Simulation summary

We ran HSE06 on r²SCAN geometries on an H atom (neighbours In at 1.78 Å (which has 4 O), In at 2.00 Å (4 O); nearest O at 2.22 and 2.64 Å) at interstitial H (charge -1; as H on metal; nearest metals In at 1.8 Å, In at 2.0 Å, Ga at 2.4 Å, Ga at 3.3 Å and Ga at 3.6 Å) in amorphous In-Ga oxide (In:Ga = 2:1) (remark: such values missed their lab check, which had only other elements; a learned potential made the glass; usually not the lowest form at this charge) and found that its quadrupolar coupling C_Q(²H) is 0.049 MHz and its electric-field-gradient (EFG) asymmetry η is 0.79.